According to HSE12s, a neutral H interstitial defect (H_i) in Mg2Ru2P [C2/m] (periodic cell with 30 atoms) has a density of states within about 0.4 eV of the Fermi level of 0.266 states/eV per atom.
According to HSE06+D3, a sheet of Y2CBr2 [R-3m] (3 layers) has a cleavage energy of 0.2 J/m².
According to r2SCAN meta-GGA, IrRhZnAl [F-43m] has a volume of 13 Å³ per atom.
At the r2SCAN meta-GGA level, a neutral vacancy on the Ga sublattice (V_Ga) (site 2 of 2) in Ag2Ga3Al6 [R-3m] (periodic cell with 44 atoms) shows a mean outward shift of the defect site's first shell of neighbours of -0.057 Å and a largest shift of a host atom of 0.171 Å.
At the r2SCAN meta-GGA level, a neutral Ca vacancy (6-fold site) in Ca2Rh3AgO8 [R3m] (56-atom cell) shows a mean outward shift of the defect site's first shell of neighbours of 0.059 Å and a largest shift of a host atom of 0.134 Å.
According to rev-vdW-DF2, SbVS4 [P2/m] has a volume of 21 Å³ per atom.
At the r2SCAN meta-GGA level, the (110) face of VNi2Al3 [P4/mmm] (5.9 Å thick film) (remark: doubtful) shows a density of states within about 0.2 eV of the Fermi level of 0.382 states/eV per atom, a spin polarisation near the Fermi level of 10.40 % and a largest spin moment on one atom of 2.155 μB.
At the r²SCAN+D3(BJ) level, rock-salt potassium hydride shows a calculated widest gap near the Fermi level of 3.886 eV and a calculated gap between filled and empty levels of 3.886 eV.